DFT results

Q: What does r2SCAN+rVV10//rev-vdW-DF2 give for the reaction C2H5* → CH3* + CH2* on Ru(10-11) (remark: not checked against measurements)?
A: The ΔEr (each adsorbed species calculated separately) is -0.63 eV.

Task: estimate the r2SCAN meta-GGA result for fluorine incorporated in place of oxygen in an amorphous oxide of In, Ga and Zn in the atomic ratio 1:2:1 (O position with an original first shell of Ga at 1.83 Å, In at 2.06 Å and Zn at 2.19 Å, EC − EF = 0, w.r.t. ½F2 and ½O2) (remark: a learned potential made the glass; not checked against measurements; one site in one model; may include the glass's own relaxation).
Answer: ΔEf (charge +1) -1.48 eV

Task: estimate the r2SCAN+rVV10 result for the etch step (*N)2(*NH)Sn(NH2) + HF(g) + H2O(g) → (*N)2(*NH)SnF + H2O(g) + NH3(g) (HF replacing NH2, with H2O as the proton's relay; Sn in place of the reacting Si atom) on β-phase Si3N4 (0001) surface functionalized with NH2 at 6.0 groups/nm² and NH at 6.0 groups/nm² (1.50 nm² surface cell).
Answer: calculated band gap of the thin slab before the reaction step, including surface states 3.55 eV and calculated Eg (thin slab with surface states, after the step, any gaseous product desorbed) 3.62 eV

Q: What does DFT (PBEsol) give for La2AuP2O [C2/m] (structure optimized with r2SCAN, axes chosen so that a > c > b) (remark: its Fermi surface is small, so slight doping could change this greatly; it has a gap, or nearly one, in some functional, so may be no metal)?
A: The mean Fermi velocity vF is 3.30 ×10⁵ m/s.

Q: What does r2SCAN-D4//ωB97X-D3(BJ) give for gaseous MnS⁺ (quintet, cation of: manganese monosulfide)?
A: The electronic energy of the S = 3 state relative to the S = 2 state is 0.38 eV.

Task: estimate the r2SCAN+rVV10 result for single Co atom on free-standing ML h-BN with an N-rich 5-7 tilt grain boundary (N-N bonds, misorientation 21.8°) (remark: this method missed its lab check).
Answer: binding strength at the deepest site, measured from the isolated atom (positive if bound) 1.64 eV, lowest-energy-site energy with respect to bulk cobalt 3.26 eV and most favorable site energy, adatom on the perfect sheet as reference -0.88 eV

Task: estimate the B2GP-PLYP-D3(BJ)//ωB97X-D3(BJ) result for the gas-phase dissociative ionization e⁻ + ReS2 → ReS + S⁺ + 2 e⁻ (remark: not checked against measurements; a ground state's spin is unsure).
Answer: thermodynamic threshold energy at 0 K 15.57 eV

Task: estimate the r2SCAN meta-GGA result for interstitial H next to interstitial H in hexagonal La2O3 [P-3m1] (charge +2, at a 4-fold site of O, C1 but nearly Cs symmetry, local vibrational mode: the highest of 6, shared by the defect's H and H).
Answer: fractional contribution to the mode's kinetic energy from the defect's other hydrogen atom 0.68, mode kinetic energy fraction on one of the two defect H atoms 0.25, modal KE fraction (O neighbour, 0.99 Å from defect H) 0.05 and tilt of the oscillation direction away from the c-axis for the other H atom of the defect complex 60 °

Task: estimate the RPBE on rescaled rev-vdW-DF2 geometries result for Br in place of one Si atom 3.3 Å below the Ni/Si-terminated NiSi(010) surface (axes b < a < c) (remark: the same calculation in rev-vdW-DF2 missed its lab check on pure metals).
Answer: substitution energy of Br for Si (Br referenced to gas-phase HBr minus ½ H2, Si to solid Si) 3.69 eV and segregation energy ΔE_seg referenced to a like site 5.0 Å beneath the surface (negative values favour this site) -0.05 eV

Task: estimate the r2SCAN+rVV10 result for the reaction Hf(NEtMe)4 → Hf(NEtMe)3* + NEtMe* (Hf(NEtMe)4 = tetrakis(ethylmethylamido)hafnium) on bare a-HfO2 (1.19 nm² supercell) (remark: crowded by its periodic images; one patch of a glass that a learned potential made).
Answer: net Bader charge of the reacting O atom at the TS -1.33 e and net Bader charge of the reacting N atom at the TS -1.22 e

Q: What does ωB97X-D3(BJ) give for the gas-phase abstraction Ir(acac)(CO)2 + Cl → Ir(CH3C(O)CHC(CH2)O)(CO)2 + HCl (acac: acetylacetonate)?
A: The entropy of activation at 298 K with respect to the free reactants (doublet channel, 1 bar standard state) is -110.4 J/(mol K) and the ZPE correction to the doublet barrier height measured from the isolated reactants is -18.4 kJ mol⁻¹.

Q: What does rev-vdW-DF2 give for an ordered monolayer of the phosphonic acid C12H27O3P (R-PO(OH)2 → RPO3* + H2, R = dodecyl) on bare (111)-oriented copper surface (areal density 3.64 nm⁻², 1-molecule supercell) (remark: this kind of calculation missed its lab check; such tilts were far too large)?
A: The tail-group tilt (from surface normal) is 49 °.

Q: What does ωB97M-V//ωB97X-D3(BJ) give for the gas-phase dissociative electron attachment e⁻ + Mo(MeCp)(CO)2 → Mo(MeCp)(CO)⁻ + CO (remark: not checked against measurements; a ground state's spin is unsure)?
A: The thermodynamic threshold energy at 0 K is 1.31 eV.

Task: estimate the PBEsol + Boltzmann transport with a constant mean free path result for NbPdSi [Pnma] (r2SCAN structure, axes b < a < c) (remark: the same calculation in r2SCAN missed its lab check).
Answer: ordinary RH (B ∥ a, B → 0, 295 K) -2.29 ×10⁻¹⁰ m³/C, weak-field ordinary Hall coefficient at 295 K with the magnetic field along the b axis -3.80 ×10⁻¹⁰ m³/C, low-field ordinary Hall coefficient RH at 295 K for B ∥ c -2.92 ×10⁻¹⁰ m³/C and ordinary RH at 295 K (low-field limit, directional average, negative if electron-like) -3.00 ×10⁻¹⁰ m³/C

Task: estimate the CCSD(T)//PBE0-D3(BJ) result for the gas-phase reaction Ge(nPr)4 → Ge(nPr)3 + nPr.
Answer: BDE_298 329.6 kJ mol⁻¹

Task: estimate the r2SCAN meta-GGA result for an In atom (bonded to 6 O; to 5 O without the defect; 3.26 Å from the defect) at interstitial H (charge -1; as a hydroxyl; nearest metals Zn at 2.4 Å, Ga at 2.5 Å, In at 2.6 Å, In at 2.7 Å and Zn at 3.0 Å) in a-InGaZnO4 (cooling rate 3 K/ps) (remark: not checked against measurements; a learned potential made the glass; it may ionize in a larger cell; metals trap two of the electrons, and in HSE06 such forms are almost never as stable as charge +1; includes a lasting rearrangement of the glass; without the cell's charged background, about 0.2 eV higher per unit of positive charge; with the core hole its sign may differ).
Answer: initial-state chemical shift of the In 1s binding energy from its mean in the defect-free film 0.08 eV and initial-state indium 1s core-electron binding energy minus that of the same atom without the defect 0.04 eV

Task: estimate the r2SCAN meta-GGA result for interstitial Cu diffusion in bixbyite In2O3 [Ia-3] (path: the lowest for long-range travel, charge +2) (remark: a rival form or path lies close; not checked against measurements).
Answer: migration volume (positive if pressure raises the barrier) 4.9 Å^3

Q: What does harmonic transition-state theory on rev-vdW-DF2 give for the Si-transfer step from adsorbed SiOH to the Mo(111) surface, SiOH* → OH* + Si* (remark: this method missed its lab check on barriers)?
A: The base-10 logarithm of the forward reaction rate constant in s⁻¹ at 200 °C is 10.7, the base-10 logarithm of the forward reaction rate constant in s⁻¹ at 300 °C is 11.1, the base-10 logarithm of the forward reaction rate constant in s⁻¹ at 400 °C is 11.4 and the lg(k_rev/s⁻¹) at 300 °C, site-normalised, unit coverages is 6.8.

Task: estimate the HSE06 hybrid DFT result for a substitutional Cu impurity at the Si site in 4H-SiC (Si_h site, net magnetic moment 2 μB when the charge is +1 and 3 μB when it is 0) (remark: the spin is unsure; such energies were too low in their lab check).
Answer: classical (Franck-Condon) emission energy for radiative electron capture at charge +1 2.86 eV and vertical optical ionization energy, hole to the valence band, initial charge state +1 0.28 eV

Q: What does binary-encounter-Bethe (BEB) theory on Hartree-Fock orbitals with an ωB97M-V threshold give for gaseous InCl(NMe3) (name: chloro(trimethylamine)indium) (remark: not checked against measurements)?
A: The total electron-impact ionization cross section at the peak is 17.7 Å² and the electron ionization (EI) cross-section peak energy is 74 eV.

Task: estimate the r2SCAN meta-GGA result for an O atom (neighbours In at 2.17 Å (which has 5 O), In at 2.19 Å (6 O), In at 2.26 Å (5 O), In at 2.28 Å (5 O)) in amorphous In-Zn oxide (In:Zn = 5:1) (defect-free, quenched sample 1) (remark: not checked against measurements; a learned potential made the glass).
Answer: initial-state chemical shift of the O 1s binding energy from its mean in the defect-free film 0.43 eV

Q: What does rev-vdW-DF2 with HSE06 band edges give for a substitutional F impurity in Ge (atoms exchanged with reservoirs of the pure elements) (remark: an unsure finite-size correction; not converged with the cell's size; not checked against measurements)?
A: The defect formation energy E^f for a mid-gap Fermi level is -1.05 eV and the stable charge state q at midgap EF is -1 e.

Task: estimate the r2SCAN+rVV10 result for one CH4 molecule in a-SiN:H with 20 at.% H (Si44N62H26 model) (at the bottleneck of one simulation cell, in a ring of 6 Si and 6 N, centered 1.58 Å from the nearest atom of the unperturbed glass, shortest contact H–H 1.75 Å) (remark: the glass is a bond-switching model).
Answer: length of the jump through the saddle point 2.5 Å, largest net atomic displacement in the glass network on barrier crossing 1.9 Å, hopping barrier for that one jump from its shallower minimum, using coarser settings 0.59 eV and ETS − E(deeper site) for that single hop at coarser settings 2.96 eV

Q: What does r2SCAN+rVV10 give for bis(cyclopentadienyl)dihydridomolybdenum adsorbed on a full inhibitor layer of acetic acid (bound by AcOH → C2H3O2* + ½ H2; 5.6 per nm²), less one molecule per cell, on clean TiN(100) (1.78 nm² supercell) (remark: not checked against measurements)?
A: The molecular adsorption energy, E(surface + molecule) − E(surface) − E(molecule) is -1.20 eV.

Q: What does ωB97M-V//ωB97X-D3(BJ) give for the gas-phase dissociation GeF2(NH2)⁺ → GeF(NH2)⁺ + F (remark: not checked against measurements)?
A: The dissociation energy D_0 is 4.19 eV.

Task: estimate the HSE06 on r2SCAN geometries result for an O atom (bonded to 4 In; 3.72 Å from the defect) at an O vacancy holding one H (charge +1; as H on metal; the missing O was bonded to 4 In; nearest metals In at 2.2 Å, In at 2.2 Å, In at 2.5 Å, In at 3.1 Å and Zn at 3.4 Å) in amorphous In-Ga-Zn oxide (In:Ga:Zn = 10:1:1) (remark: such values missed their lab check; a learned potential made the glass).
Answer: C_Q (e²qQ/h) of ¹⁷O -1.33 MHz

Task: estimate the rev-vdW-DF2 result for an interstitial H atom beneath the tetragonal WSi2(112) surface with Si termination (1.2 H nm⁻², minimum-energy site for 2.15 Å ≤ depth ≤ 4.3 Å).
Answer: maximum host-atom displacement 0.26 Å and elastic strain energy stored in the host lattice 0.35 eV

Q: What does RPBE give for LiRuIn2 [Fm-3m] (remark: not checked against measurements)?
A: The ρ₀λ figure of merit in the constant-mean-free-path approximation is 10.4 ×10⁻¹⁶ Ω m².

Task: estimate the rev-vdW-DF2 result for an ordered monolayer of the carboxylic acid C13H26O2 (R-COOH → RCOO* + ½ H2, R = dodecyl) on bare W(110) (4.72 molecules per nm², 1 per cell) (remark: this kind of calculation missed its lab check; such changes were mostly too negative).
Answer: overlayer-induced change in work function ΔW -2.21 eV

Task: estimate the DFT (PBEsol) result for wz-Zn0.67Mg0.33O with 2.08% of the O sites vacant and no compensating defects (zero external stress, random alloy modelled by one Zn32Mg16O47 SQS, no domain walls) (remark: not checked against measurements).
Answer: e33 1.34 C/m2, e31 -0.60 C/m2, e15 -0.43 C/m2 and piezoelectric stress constant e31,f of a clamped thin film -1.31 C/m2

Q: What does PBE0-D3(BJ) give for the gas-phase reaction ZnCl(OEt) → ZnCl(OH) + C2H4 (remark: not checked against measurements)?
A: The reaction enthalpy at 298 K is 63.1 kJ mol⁻¹ and the entropy of reaction, ΔS_rxn (T = 298 K, P = 1 bar) is 144 J/(mol K).

Task: estimate the transition-state theory on r2SCAN+rVV10 result for the reaction N-H* + B2H6 → N-B2H5* + H2 on amorphous Si2N2O surface model with NH2, OH and NH groups at respective areal densities of 1.7, 3.4 and 3.4 nm⁻² (surface cell area 1.18 nm², p = 10 Pa) (remark: this method missed its lab check on sticking probabilities; a lower path may exist; its edge-sharing tetrahedra may be unusually reactive; one patch of a glass that a learned potential made; other bonds change too; the slab has a lower form; with estimated vibrations).
Answer: log10 of the net rate per site in s⁻¹ at 150 °C, ignoring competing reactions -9.9, log10 of the net rate per site in s⁻¹ at 250 °C, ignoring competing reactions -7.8, log10 of the net rate per site in s⁻¹ at 350 °C, ignoring competing reactions -6.4 and log10 of the net rate per site in s⁻¹ at 450 °C, ignoring competing reactions -5.3